With DFT (r2SCAN), we obtain for TaWN2 (P-6m2) a unit cell dimension a of 2.902 Å and a c of 5.772 Å.